{"compound": "TmRbO2", "space_group": "No. 166", "system": "Cl_O", "method": "r2SCAN with HSE06 band edges", "remark": "further charges may be stable; 4f levels left out", "donor level (+1/0) above Ev [eV]": 5.12}
{"compound": "GaMgF5", "space_group": "No. 20", "system": "Ga_i", "method": "DFT-HSE06", "transition level (+3/+1) above Ev [eV]": 5.48, "transition level (+3/+1) below Ec [eV]": 2.86}
{"compound": "MoHoB4", "space_group": "No. 55", "system": "Vac_B, site 4h at 0.21 0.81 0.5", "method": "DFT-HSE06", "remark": "4f levels left out", "donor level (+1/0) above Ev [eV]": 0.19, "donor level (+1/0) below Ec [eV]": 0.32}
{"compound": "amorphous Hf33.33O66.67", "system": "Pd_Hf, mean over sites", "method": "DFT-HSE06", "remark": "this method failed its lab check; a learned potential made the glass", "double acceptor level (-1/-2) above Ev [eV]": 1.93, "double acceptor level (-1/-2) below Ec [eV]": 3.69, "triple acceptor level (-2/-3) above Ev [eV]": 3.47, "triple acceptor level (-2/-3) below Ec [eV]": 2.15, "transition level (-3/-4) above Ev [eV]": 3.80, "transition level (-3/-4) below Ec [eV]": 1.81}
{"compound": "Sb2Se3", "space_group": "C2/m", "system": "Sb vacancy, site 4i at 0.11 0 0.45", "method": "DFT-HSE06", "transition level (+1/-3) above Ev [eV]": 0.31, "transition level (+1/-3) below Ec [eV]": 0.52}
{"compound": "AlGa7P8", "space_group": "No. 216", "system": "Vac_Ga, site 4a at 0 0 0", "method": "DFT-HSE06", "transition level (+3/+1) above Ev [eV]": 0.63, "transition level (+3/+1) below Ec [eV]": 1.64}
{"compound": "HfCu2Te2S", "space_group": "No. 12", "system": "Vac_Te, site 4i at 0.07 0 0.79", "method": "DFT-HSE06", "remark": "further charges may be stable", "double donor level (+2/+1) above Ev [eV]": 0.00, "double donor level (+2/+1) below Ec [eV]": 0.40, "donor level (+1/0) above Ev [eV]": 0.05, "donor level (+1/0) below Ec [eV]": 0.35}
{"compound": "chalcopyrite zinc tin nitride", "system": "Gd_Zn", "method": "r2SCAN with HSE06 band edges", "remark": "further charges may be stable; 4f levels left out", "donor level (+1/0) above Ev [eV]": 1.17, "donor level (+1/0) below Ec [eV]": 0.01}
{"compound": "In2AsP", "space_group": "I-42d", "system": "As vacancy", "method": "DD-RSH-CAM", "remark": "further charges may be stable", "transition level (+3/+1) above Ev [eV]": 0.10, "transition level (+3/+1) below Ec [eV]": 0.87, "transition level (+1/-1) above Ev [eV]": 0.89, "transition level (+1/-1) below Ec [eV]": 0.08}
{"compound": "4H-silicon carbide", "system": "P_Si, site 2a at 0 0 0", "method": "DFT-HSE06", "remark": "further charges may be stable", "donor level (+1/0) above Ev [eV]": 3.09, "measured": "SiC (4H, P63mc): defect level below the conduction band = 0.12 eV (for P, donor, cubic site)"}
{"compound": "SnZnBaS4", "space_group": "No. 43", "system": "Vac_Ba, site 8a at 0 0 0.5", "method": "DFT-HSE06", "transition level (+4/+2) above Ev [eV]": 0.44, "transition level (+4/+2) below Ec [eV]": 2.97}
{"compound": "monoclinic germanium phosphide", "space_group": "No. 12", "system": "Vac_P, site 4i at 0.34 0 0.95", "method": "DFT-HSE06", "remark": "further charges may be stable", "double acceptor level (-1/-2) above Ev [eV]": 0.98, "double acceptor level (-1/-2) below Ec [eV]": 0.13}
{"compound": "sanbornite (barium disilicate)", "system": "O_i", "method": "r2SCAN with HSE06 band edges", "double donor level (+2/+1) above Ev [eV]": 0.28}
{"compound": "wolframite-type InVO4", "space_group": "P2/c", "system": "interstitial H", "method": "DD-RSH-CAM", "donor level (+1/0) above Ev [eV]": 1.92, "donor level (+1/0) below Ec [eV]": 1.95}
{"compound": "CuInTe2", "space_group": "I-42d", "system": "Te on In's site", "method": "DFT-HSE06", "donor level (+1/0) above Ev [eV]": 0.23, "donor level (+1/0) below Ec [eV]": 0.80, "acceptor level (0/-1) above Ev [eV]": 0.52, "acceptor level (0/-1) below Ec [eV]": 0.50}
{"compound": "amorphous ZrO2", "system": "Fe on Zr's site, mean over sites", "method": "DFT-r2SCAN", "remark": "the same calculation in HSE06 failed its lab check; a learned potential made the glass", "acceptor level (0/-1) above Ev [eV]": 0.97, "double acceptor level (-1/-2) above Ev [eV]": 2.83, "triple acceptor level (-2/-3) above Ev [eV]": 4.11}
{"compound": "rhombohedral lanthanum aluminate", "space_group": "No. 167", "system": "Vac_Al-H_i complex", "method": "PBE0", "remark": "a level of v_Al–H_i may be missing; at or just beyond a band edge in HSE06", "transition level (-2/-4) above Ev [eV]": 5.88, "transition level (-2/-4) below Ec [eV]": 0.32}
{"compound": "AgTlTe", "space_group": "No. 62", "system": "Ag_Tl", "method": "DFT-HSE06", "transition level (0/-2) above Ev [eV]": 0.99, "transition level (0/-2) below Ec [eV]": 0.10}
{"compound": "Sn2Zr3Se8", "space_group": "No. 12", "system": "Vac_Sn", "method": "DFT-HSE06", "transition level (0/-2) above Ev [eV]": 0.22, "transition level (0/-2) below Ec [eV]": 0.68}
{"compound": "MgCaBaSbP", "space_group": "No. 36", "system": "Vac_Ca", "method": "DD-RSH-CAM", "transition level (+2/0) above Ev [eV]": 0.28, "transition level (+2/0) below Ec [eV]": 1.15, "transition level (0/-2) above Ev [eV]": 0.33, "transition level (0/-2) below Ec [eV]": 1.10}
{"compound": "Cu10Te4S13", "space_group": "Cm", "system": "interstitial H", "method": "DFT-HSE06", "donor level (+1/0) above Ev [eV]": 0.80, "donor level (+1/0) below Ec [eV]": 0.45, "acceptor level (0/-1) above Ev [eV]": 0.87, "acceptor level (0/-1) below Ec [eV]": 0.38}
{"compound": "Y3ONS2", "space_group": "No. 12", "system": "F_O", "method": "r2SCAN with HSE06 band edges", "remark": "further charges may be stable", "donor level (+1/0) above Ev [eV]": 3.16}
{"compound": "SnAlSbO6", "space_group": "No. 163", "system": "W_Sb", "method": "r2SCAN with HSE06 band edges", "remark": "further charges may be stable", "donor level (+1/0) above Ev [eV]": 3.15, "donor level (+1/0) below Ec [eV]": 0.41}
{"compound": "stannite SnBeCu2S4", "system": "Sn_Cu", "method": "DFT-HSE06", "remark": "further charges may be stable", "triple donor level (+3/+2) above Ev [eV]": 0.01, "triple donor level (+3/+2) below Ec [eV]": 1.14, "double donor level (+2/+1) above Ev [eV]": 0.12, "double donor level (+2/+1) below Ec [eV]": 1.03, "donor level (+1/0) above Ev [eV]": 1.13, "donor level (+1/0) below Ec [eV]": 0.03}
{"compound": "BaSiN2", "space_group": "Cmce", "system": "interstitial Ba", "method": "r2SCAN with HSE06 band edges", "remark": "further charges may be stable", "double donor level (+2/+1) above Ev [eV]": 2.63, "double donor level (+2/+1) below Ec [eV]": 1.49, "donor level (+1/0) above Ev [eV]": 3.10, "donor level (+1/0) below Ec [eV]": 1.02}
{"compound": "icosahedral boron arsenide (B6As)", "system": "Vac_As", "method": "DFT-HSE06", "donor level (+1/0) above Ev [eV]": 1.60, "donor level (+1/0) below Ec [eV]": 1.81, "acceptor level (0/-1) above Ev [eV]": 2.62, "acceptor level (0/-1) below Ec [eV]": 0.79, "double acceptor level (-1/-2) above Ev [eV]": 3.10, "double acceptor level (-1/-2) below Ec [eV]": 0.30}
{"compound": "BaIn2O4", "space_group": "P21/c", "system": "interstitial In", "method": "DD-RSH-CAM", "transition level (+3/+1) above Ev [eV]": 2.81, "transition level (+3/+1) below Ec [eV]": 1.11}
{"compound": "AlGa4Sb5", "space_group": "No. 160", "system": "H_i", "method": "DD-RSH-CAM", "transition level (+1/-1) above Ev [eV]": 0.32, "transition level (+1/-1) below Ec [eV]": 0.75}
{"compound": "Bi2Ge2Se5", "space_group": "No. 164", "system": "Vac_Bi", "method": "DFT-HSE06", "remark": "further charges may be stable; By its imaginary polar vibration the perfect crystal would distort at 0 K, and these numbers are for the undistorted form", "transition level (+1/-3) above Ev [eV]": 0.06, "transition level (+1/-3) below Ec [eV]": 0.73}
{"compound": "HfGeO4", "space_group": "I41/a", "system": "Sb on Ge's site", "method": "DD-RSH-CAM", "transition level (+1/-1) above Ev [eV]": 5.18, "transition level (+1/-1) below Ec [eV]": 2.50}
{"compound": "CdI2-type hafnium diselenide", "system": "Ta_Hf", "method": "DFT-HSE06", "donor level (+1/0) above Ev [eV]": 0.77, "donor level (+1/0) below Ec [eV]": 0.41}
{"compound": "Sr2Sb2O2Se3", "space_group": "C2/m", "system": "F on O's site", "method": "r2SCAN with HSE06 band edges", "remark": "By its imaginary polar vibration the perfect crystal would distort at 0 K, and these numbers are for the undistorted form", "donor level (+1/0) above Ev [eV]": 0.78, "donor level (+1/0) below Ec [eV]": 0.38, "acceptor level (0/-1) above Ev [eV]": 0.78, "acceptor level (0/-1) below Ec [eV]": 0.38}